crystal; space group; system; theory; formation energy [eV]
Y2La2O; P4/mmm, #123; neutral interstitial Y (Y_i), 30-atom cell, chemical potentials of the pure elements; MACE-MPA-0 (machine-learned potential); 3.68